{"compound": "ScNi2Zn10", "space_group": "P-1", "system": "neutral Sc-on-Ni antisite (site 2 of 2), 26-atom cell", "method": "r²SCAN", "N(E) within ~0.4 eV of EF [states/eV per atom]": 0.383}
{"compound": "CaZrIr4Si4", "space_group": "P4/mmm, #123", "method": "HSE", "N(E) within ~0.4 eV of EF [states/eV per atom]": 0.224}
{"compound": "HfTaN", "space_group": "P4/nmm", "system": "Nb substituting for Ta, 1 in 8", "method": "r²SCAN-L", "N(E) within ~0.4 eV of EF [states/eV per atom]": 0.445}
{"compound": "MgNi9Sb2", "space_group": "P4/mmm, #123", "system": "neutral nickel-on-magnesium antisite defect, 48-atom cell", "method": "r²SCAN", "N(E) within ~0.4 eV of EF [states/eV per atom]": 0.661, "DOS spin polarization near EF [%]": -27.32, "net spin magnetic moment per cell [μ_B]": 5.451, "largest single-site spin moment (m_max) [μ_B]": 0.864}